formula & space group & method & result \\
\hline
BaZnSi$_3$O$_8$ & P$\bar{1}$ & r2SCAN & effective mass of electrons at an angle of 13° to [10$\bar{1}$] 0.47 m0; effective mass of electrons at an angle of 19° to [101] 0.49 m0; electron effective mass at 22° from the normal to the ac plane 0.50 m0 \\
KRaVS$_4$ & P2$_1$/m & r2SCAN+rVV10 & density of states effective mass for electrons 2.7 m0; 300 K effective density of conduction-band states N$_C$ 1.1e+20 per cm³; spacing of the two lowest CBs 0.14 eV; effective mass (holes) 1.6 m0; hole DOS mass m$_{dh}$ 3.4 m0; effective density of states for holes at T = 300 K 1.6e+20 per cm³ \\